DFT results

Compound	Symmetry	Case	Functional	Result	expt.
β-LiFePO4	-	-	r2SCAN+U	density ρ 3.70 g cm⁻³	LiFePO4 (olivine, Pnma): density = 3.6 g/cm³ (theoretical density)
FeBeB	P4/nmm	-	r2SCAN	density ρ 5.44 g cm⁻³; ΔE vs. competing phases 90 meV atom⁻¹; cohesive energy per atom 5.05 eV atom⁻¹; density of states at the Fermi level 0.39 per eV per atom	-
V2Pt	Cmcm	-	PBE	density ρ 11.31 g cm⁻³; ΔE vs. competing phases 190 meV atom⁻¹; cohesive energy per atom 5.72 eV atom⁻¹; density of states at the Fermi level 1.05 per eV per atom	-
alpha-CuAlCl4	-	-	r2SCAN+rVV10	density ρ 2.75 g cm⁻³; ΔE vs. competing phases 7 meV atom⁻¹; cohesive energy per atom 3.63 eV atom⁻¹	-
ZrFeH3	Cmcm	-	PBEsol	density ρ 6.48 g cm⁻³; density of states at the Fermi level 0.26 per eV per atom	-
Li5Sn	F-43m	-	r2SCAN	density ρ 2.43 g cm⁻³; cohesive energy per atom 2.10 eV atom⁻¹; density of states at the Fermi level 0.05 per eV per atom	-
Rb3ScCl6	Fm-3m	-	r2SCAN+rVV10	density ρ 2.59 g cm⁻³; ΔE vs. competing phases 77 meV atom⁻¹; cohesive energy per atom 3.84 eV atom⁻¹	-
SrCdO2	R-3m	-	r2SCAN+rVV10	density ρ 6.56 g cm⁻³; ΔE vs. competing phases 21 meV atom⁻¹; cohesive energy per atom 4.41 eV atom⁻¹	-
MnFe2Au	P4/nmm	-	r2SCAN	density ρ 10.63 g cm⁻³; ΔE vs. competing phases 134 meV atom⁻¹; cohesive energy per atom 4.03 eV atom⁻¹; density of states at the Fermi level 0.44 per eV per atom	-
IrSeI	P42/mmc	-	r2SCAN+D4	density ρ 8.50 g cm⁻³; density of states at the Fermi level 0.057 per eV per atom	-
MnSe2	Pnnm	-	r2SCAN+rVV10	density ρ 5.39 g cm⁻³; ΔE vs. competing phases 82 meV atom⁻¹; cohesive energy per atom 3.56 eV atom⁻¹	-
DyPd2B	P6222	-	PBE	density ρ 9.80 g cm⁻³; ΔE vs. competing phases 78 meV atom⁻¹; density of states at the Fermi level 0.23 per eV per atom	-
Sr2NiFeO6	Fm-3m	-	r2SCAN	density ρ 5.85 g cm⁻³; ΔE vs. competing phases 61 meV atom⁻¹; cohesive energy per atom 5.04 eV atom⁻¹; density of states at the Fermi level 0.33 per eV per atom	-
KAlSiS4	P422	-	r2SCAN	density ρ 2.01 g cm⁻³; ΔE vs. competing phases 10 meV atom⁻¹; cohesive energy per atom 4.23 eV atom⁻¹	-
CeIrAl	Pnma	-	r2SCAN	density ρ 10.10 g cm⁻³; ΔE vs. competing phases -77 meV atom⁻¹; cohesive energy per atom 5.83 eV atom⁻¹; density of states at the Fermi level 0.97 per eV per atom	-
LaAg2In	Fm-3m	-	r2SCAN	density ρ 8.35 g cm⁻³; ΔE vs. competing phases 15 meV atom⁻¹; cohesive energy per atom 3.42 eV atom⁻¹; density of states at the Fermi level 0.36 per eV per atom	-
SrZnSi2O6	I4/m	-	PBE	density ρ 3.83 g cm⁻³; ΔE vs. competing phases 75 meV atom⁻¹; cohesive energy per atom 5.62 eV atom⁻¹	-
CsCuF4	I4/mcm	-	r2SCAN	density ρ 3.84 g cm⁻³; ΔE vs. competing phases 62 meV atom⁻¹; cohesive energy per atom 3.49 eV atom⁻¹	-
RuAsPo	P21/c	-	r2SCAN	density ρ 10.04 g cm⁻³; ΔE vs. competing phases -53 meV atom⁻¹; cohesive energy per atom 4.09 eV atom⁻¹	-
V3SeBr7	Cm	-	r2SCAN+U+rVV10	density ρ 4.59 g cm⁻³; ΔE vs. competing phases 58 meV atom⁻¹	-
Pb3WO6	R3	-	r2SCAN	density ρ 9.41 g cm⁻³; ΔE vs. competing phases 58 meV atom⁻¹; cohesive energy per atom 5.04 eV atom⁻¹	-
Cs3CoFeO5	Pc	-	r2SCAN+rVV10	density ρ 5.01 g cm⁻³; ΔE vs. competing phases 39 meV atom⁻¹; cohesive energy per atom 4.26 eV atom⁻¹	-
CsCoCrF6	Imma	-	r2SCAN+U	density ρ 4.25 g cm⁻³; ΔE vs. competing phases -24 meV atom⁻¹	-
BeAlON	Pca21	-	r2SCAN	density ρ 3.18 g cm⁻³; ΔE vs. competing phases 105 meV atom⁻¹; cohesive energy per atom 5.95 eV atom⁻¹	-
Os2SbPTe2	P21	spin polarization neglected	PBE	density ρ 10.30 g cm⁻³; cohesive energy per atom 4.79 eV atom⁻¹	-
LaMn4Sn2	P42/mnm	-	r2SCAN	density ρ 6.67 g cm⁻³; ΔE vs. competing phases 16 meV atom⁻¹; cohesive energy per atom 3.65 eV atom⁻¹; density of states at the Fermi level 0.38 per eV per atom	-
BaSiSe3	C2/m	-	r2SCAN+rVV10	density ρ 4.44 g cm⁻³; ΔE vs. competing phases 29 meV atom⁻¹; cohesive energy per atom 4.35 eV atom⁻¹	-
Sn2OF5	C2/m	-	r2SCAN+rVV10	density ρ 5.16 g cm⁻³; ΔE vs. competing phases -18 meV atom⁻¹; cohesive energy per atom 4.31 eV atom⁻¹	-
Ba2CuPdO4	P21/m	-	r2SCAN	density ρ 6.24 g cm⁻³; cohesive energy per atom 4.74 eV atom⁻¹	-
Li2ZnO2	I41/acd	-	r2SCAN	density ρ 3.99 g cm⁻³; ΔE vs. competing phases 353 meV atom⁻¹; cohesive energy per atom 3.57 eV atom⁻¹	-
AuBi2I	P-3m1	-	r2SCAN	density ρ 9.12 g cm⁻³; ΔE vs. competing phases 35 meV atom⁻¹; cohesive energy per atom 2.46 eV atom⁻¹; density of states at the Fermi level 0.14 per eV per atom	-
MnFeO3	Cc	-	r2SCAN+U	density ρ 5.17 g cm⁻³; ΔE vs. competing phases 30 meV atom⁻¹	MnFeO3 (bixbyite, Ia-3): density = 5.032 g/cm³ (X-ray)